Simulation summary

Crystal	Case	Functional	Remark	Result
a-SiO2 slab with 4.1 surface OH per nm²	reaction O-H* + RuCpEt(CO)2 → O-RuEt(CO)2* + CpH (RuCpEt(CO)2 = dicarbonyl(cyclopentadienyl)(ethyl)ruthenium), simulation cell cross-section 1.45 nm²	ωB97M-V//r²SCAN+rVV10	r2SCAN+rVV10 missed its lab check on barriers; one patch of a glass that a learned potential made; the adsorbed and transition states count from slightly different forms of the surface; the reference surface relaxed to a lower form; the slab has a lower form	ΔE‡ (from the adsorbed state) 1.61 eV
(111) surface of silicon with every outermost atom terminated by a single hydrogen atom	etch step (*Si)GeH2F + HF(g) + H2O(g) → *SiH + GeH2F2(g) + H2O(g) (HF breaking the last Ge-Si back bond, with H2O as the proton's relay), supercell cross-section 1.15 nm²	r²SCAN+rVV10	this method missed its lab check on barriers	intrinsic activation barrier (referenced to the adsorbed reactants) 1.90 eV; transition state energy E_TS referenced to the free reactants 0.90 eV; E_a,rev (from adsorbed products) 1.56 eV